Compound  Space group  System  Functional  Remark  Result
TiV2O7  C2/m  -  r²SCAN  -  density 3.64 g cm⁻³; energy relative to competing phases 63 meV/atom; cohesion energy 6.08 eV/atom
TiTc2Si  Fm-3m  interstitial H atom  r²SCAN  -  interstitial hydrogen binding energy -0.33 eV; relaxation volume of one H interstitial 3.3 Å^3; change in total cell magnetisation on addition of one hydrogen atom 0.00 μ_B
Ti5N4  P-3m1  -  r²SCAN  -  average volume per atom 10.4 Å3/atom
SrPbPt2O6  P21/m  -  r²SCAN  -  bulk modulus K 81 GPa
Zr3Sn  Cmcm  (010) surface, sites: 1  RPA, on RPBE's structures  -  RPA adsorption energy of H 0.18 eV
Sr2Mn2OF6  Fd-3m  -  r²SCAN+rVV10  -  formation enthalpy -3.33 eV/atom
TiNiAu  P4/nmm  -  vdW-DF-cx  -  magnetic moment per atom 0.00 μB/atom
ordered ZrFeGe0.5Si0.5  Pmma  -  r²SCAN  -  shear modulus of elasticity 81 GPa; Young's modulus of elasticity 204 GPa
PbZn6Pd7F42  R-3  -  r²SCAN  -  average sound velocity vm 2.33 km/s; maximum speed of sound in any direction 4.70 km/s; slowest speed of sound in any crystal direction 1.68 km/s; polycrystalline acoustic impedance 19.0 MRayl; Cahill's glass limit of the phonon thermal conductivity at 300 K 0.79 W/m-K
Pt2GeAsSe2 (001) surface  P21  -  the study of adsorption in HSE06 (starting from r²SCAN's structures)  -  E_ads(H) from HSE06 -0.30 eV; E_ads(S) from HSE06 0.91 eV; ΔΔE_ads(H − S) from HSE06 hybrid DFT -1.21 eV
Ca3ZnO (100) surface  Pm-3m  -  RPBE  -  DFT-RPBE adsorption energy E_ads of N -1.45 eV
BeNiO3  R-3  -  r²SCAN+rVV10  -  average volume per atom 8.1 Å3/atom
ordered K0.5Na0.5NbO3  P4mm  -  HSE06  -  computed band gap Eg 3.03 eV
L12 Fe3Pt  Pm-3m  element: Pt  r²SCAN  -  surface energy of the most stable facet and termination 1.71 J m-2; work function of the most stable termination of the lowest-energy surface 5.03 eV; Pt fraction of the lowest-energy surface in top view 62 %
BaY2O2 (001) surface  I4/mmm  -  r²SCAN+rVV10  -  surface energy σ 0.75 J m-2
ordered In1.5Ga0.5O3  R-3  -  HSEsol  -  average volume per atom 11.9 Å3/atom
Zr3Ru2Sn2  I4/mmm  spin polarization neglected  r²SCAN  -  average volume per atom 20.6 Å3/atom
MnRhTe  F-43m  -  r²SCAN  -  bulk modulus K 115 GPa
Cs2TiAs2  Ibam  -  r²SCAN+rVV10  -  average volume per atom 36.7 Å3/atom
Hf5Ge2Si3O20  I-4  -  r²SCAN  -  average volume per atom 11.1 Å3/atom
LiScU2O4Cl8  C2  -  HSE06  -  computed E_gap with SO coupling 3.40 eV
Ti3O2  R-3m  -  r²SCAN  -  formation enthalpy -2.18 eV/atom
BaSr3Ti4O12  Im-3m  -  r²SCAN+rVV10  -  magnetic moment per atom 0.00 μB/atom
Ni2VRe2AsO14  P-31c  -  r²SCAN+U+rVV10  -  shear modulus of elasticity 41 GPa; Young's modulus of elasticity 102 GPa
Mo3IrZn (100) surface  Cmmm  -  r²SCAN  on (100), nearest to Ir  EFS(CH4 dissociation, adjacent fragments, r²SCAN) 0.42 eV
SmNb3O9  Pna21  -  r²SCAN  4f moments left out  magnetic moment per atom 0.00 μB/atom
ordered Ba0.75Sr0.25Ag2SiS4  P-42m  -  r²SCAN+rVV10  -  formation enthalpy -1.06 eV/atom
BaLa2Ir2H12Te  C2/m  substitutional Ca impurity at the La site  the study of a defect (r²SCAN, against HSE06's band edges)  -  defect formation energy at mid-gap under the most favorable growth conditions 1.17 eV
ordered Cs0.5K0.5HfTa16Bi2  P4mm  spin polarization neglected  r²SCAN+rVV10  -  density 14.85 g cm⁻³; cohesion energy 7.33 eV/atom; density of states at the Fermi energy 1.066 per eV per atom
KCuZrTeSe2  P21/m  -  HSE06  -  computed minimum direct band gap 0.39 eV; computed E_gap with SO coupling 0.28 eV
Cs2SnGeBr6  R3  (02-21) surface  r²SCAN+rVV10  -  surface energy σ 0.21 J m-2
CsScAl4CTe2Se4  I-4m2  -  r²SCAN  -  bulk modulus K 65 GPa